DFT results

YLuInF7 (Amm2, No. 38) by r2SCAN+rVV10 => electron effective mass 0.98 mₑ
NbCo3 (Fmmm, No. 69) by LDA (remark: doubtful) => atomic volume 11.5 A^3/atom
ordered Ge0.5Si2.5C (Pmm2, No. 25), uniaxial strain ∥ [100]: +3.6%, transverse dimensions constant by HISS (remark: doubtful) => theoretical minimum direct band gap 0.497 eV
ordered Mg0.5Zn0.5S (P3m1, No. 156), uniaxial strain ε = +3% along [1-100] by PBEsol (remark: without LO-TO splitting) => highest phonon wavenumber at q = 0 (without LO–TO splitting) 364 cm^-1
In4GaNSb4 (R3m, No. 160) by HSE06 => atomic volume 29.7 A^3/atom
SrCaBr4 (Cmmm) by ωB97X => theoretical minimum direct band gap 9.948 eV
Cu2HgPbS4 (I-42m, No. 121) by r2SCAN (remark: without LO-TO splitting) => highest phonon wavenumber at q = 0 (without LO–TO splitting) 296 cm^-1
ordered YTe0.5Se0.5 (R3m, No. 160), uniaxial strain ∥ [11-20]: +1.5%, transverse dimensions constant by PBEsol (remark: doubtful) => ⟨vF⟩ 2.906 10⁵ m/s
Hf4Ga2CN (P-3m1, No. 164) by WC => theoretical bandgap 0.00 eV
TiNbSe4 (P2/m) by rVV10 (remark: without LO-TO splitting) => highest phonon wavenumber at q = 0 (without LO–TO splitting) 288 cm^-1
Ag2ZnGeTe4 (I-4, No. 82), under +3.6% shear between [100] and [001] by PBE0 => theoretical minimum direct band gap 1.407 eV
ordered HgS0.25Se0.75 (P3m1, No. 156) by PBEsol => elastic stiffness coefficient c44 11.99 GPa, ν_VRH 0.377, speed of sound (longitudinal, polycrystalline) 3.004 km/s, speed of sound (shear waves, polycrystal) 1.336 km/s, ΘD (elastic) 147.9 K
AgCuIn2Bi2 (F222, No. 22) by HSE06 (remark: doubtful: it relaxed to a cell whose proportions differ from the given one's by over 8%; without LO-TO splitting) => highest phonon wavenumber at q = 0 (without LO–TO splitting) 150 cm^-1
Zr3Pt (Pm-3n, No. 223), constrained to the Ti3Pt lattice by MS2 => N(E) within ~0.2 eV of EF 0.932 states/eV per atom
lanthanum(III) selenide (P-3m1, No. 164) by LDA => atomic volume 28.1 A^3/atom
Na2AlGaS4 (I-4, No. 82) by AM05 => ΔHf -1.03 eV per atom
Li4BaSb2 (R-3m, No. 166) by PBEsol (remark: doubtful) => average ε∞ 10.02, long-wavelength index of refraction (isotropic average) 3.166
ZnCdSn2P3As (P1, No. 1) by LAK => theoretical bandgap 1.21 eV
YRh2B2C (Fmmm, No. 69) by HSE06 => N(E) within ~0.4 eV of EF 0.227 states/eV per atom
Nb2S3Se (Pm) by r2SCAN+D3(BJ) => avg. NN distance at the Nb site (6 neighbors) 2.505 angstrom
Ga7NAs6 (R3m, No. 160) by LDA (remark: doubtful: it includes the strain energy of another functional's geometry) => ΔHf -0.24 eV per atom
Ti2Hf5C7 (R3m) by PBEsol => elastic stiffness coefficient c33 175.4 GPa, elastic stiffness coefficient c44 55.24 GPa, ν_VRH 0.389, speed of sound (longitudinal, polycrystalline) 4.968 km/s, speed of sound (shear waves, polycrystal) 2.118 km/s, ΘD (elastic) 291.3 K
Ge3CO8 (P1), on the lattice of Si3CO8 by HSE06 => theoretical bandgap 6.02 eV
Ba2ScZrO6 (Fm-3m, No. 225) by PBEsol => volumetric mass density 5.816 g cm⁻³, mean NN distance 2.255 angstrom, unit-cell parameter a 8.334 angstrom, avg. NN distance at the Sc site (6 neighbors) 2.086 angstrom
cesium hexafluorohafnate (Fm-3m, No. 225) by LDA => theoretical minimum direct band gap 6.896 eV
HfTiNi2W2 (Imm2) by MS1 (remark: doubtful: the cell and its end members may not have kept one structure) => alloy formation enthalpy from the F-43m parent compounds HfTiNi4 and HfTiW4 162.0 meV per atom
PtCl2Br2 (P2/m, No. 10) by optB88-vdW => ΔHf -0.60 eV per atom
Rb2CuAuC4 (Pmmm), at 1.5 GPa by HSE06 => unit-cell parameter a 4.912 angstrom, lattice parameter b 5.155 angstrom, lattice parameter c 7.782 angstrom, volumetric mass density 4.040 g cm⁻³, mean NN distance 1.896 angstrom, smallest first-neighbour distance of carbon 1.231 angstrom
BaCdO2 (P3121, No. 152) by LDA => electron effective mass 0.40 mₑ
Sr2Ir3Au (R-3m, No. 166) by HSE06 (remark: doubtful: it includes the strain energy of another functional's geometry) => ΔHf -0.27 eV per atom
LiAlSe2 (P-3m1) by AM05 => ΔHf -1.01 eV per atom
Li2TlAlSe4 (I-4, No. 82), biaxial ε∥ = -2%, (001) plane by PET-OMAD-S (machine-learned potential) => atomic volume 24.3 A^3/atom